Simulation summary

the gas-phase protolysis Pt(CH3)2(CO)2 + N2H4 → Pt(NH2NH)(CH3)(CO)2 + CH4 / transition-state theory with Eckart tunneling on r2SCAN-D4//ωB97X-D3(BJ) (remark: the same calculation in ωB97M-V missed its lab check on rates) / log₁₀ of the second-order rate constant (cm³ molecule⁻¹ s⁻¹) in the infinite-pressure limit at 100 °C: -34.8 / log₁₀ of the second-order rate constant (cm³ molecule⁻¹ s⁻¹) in the infinite-pressure limit at 200 °C: -30.7 / log₁₀ of the second-order rate constant (cm³ molecule⁻¹ s⁻¹) in the infinite-pressure limit at 300 °C: -27.9 / log₁₀ of the second-order rate constant (cm³ molecule⁻¹ s⁻¹) in the infinite-pressure limit at 400 °C: -25.8
gas-phase abstraction by Cl from Rh(N,N'-dimethylacetamidinate)(CO)₂, giving Rh(CH₃NC(CH₂)NCH₃)(CO)₂ + HCl, Me-amd: N,N'-dimethylacetamidinate / transition-state theory with Eckart tunneling on PW6B95-D3(BJ)//ωB97X-D3(BJ) (remark: not checked against measurements; overstated, as the saddle lies below the reactants; the pair may be trapped as a complex) / log₁₀ of the second-order rate constant (cm³ molecule⁻¹ s⁻¹) in the infinite-pressure limit at 100 °C: -9.4 / log₁₀ of the second-order rate constant (cm³ molecule⁻¹ s⁻¹) in the infinite-pressure limit at 200 °C: -9.6 / log₁₀ of the second-order rate constant (cm³ molecule⁻¹ s⁻¹) in the infinite-pressure limit at 300 °C: -9.8 / log₁₀ of the second-order rate constant (cm³ molecule⁻¹ s⁻¹) in the infinite-pressure limit at 400 °C: -10.1